Crystal	Space group	Case	Method	Remark	Result
sulvanite-type copper vanadium telluride	-	temperature: 600, carriers: electrons, doping: 19	strained cells' stresses (r2SCAN+rVV10)	-	AMSET input longitudinal modulus 67 GPa
Sc2SbTe	#166	-	r²SCAN	-	compression modulus 67 GPa
Y4ZnSi3	Pmm2	-	r²SCAN	the magnetic order is undecided	maximum atomic magnetic moment μ_max 0.12 μB; magnetisation μ0M 0.06 T; magnitude of the spin polarization at the Fermi level 17 %
Li5MgIn2	#139	(103) facet	r²SCAN	-	surface energy σ 0.66 J/m2